DFT results

When the band of the rock of CH2 bonded to Al and C (mixed with the Al-C stretch of CH2 bonded to Al and C; the lower in wavenumber of 2 such; one mode per cell) at the reacting site after the step O-H* + AlEt3 → O-AlEt2* + C2H6 on hydroxylated m-HfO2(-111) with 2.3 terminal and 2.3 bridging OH groups per nm² (cell area 1.3 nm²) is calculated with rev-vdW-DF2 (remark: not checked against measurements; the product may have lower forms), the infrared intensity (per cell, field normal to the surface) is 0.6 km/mol.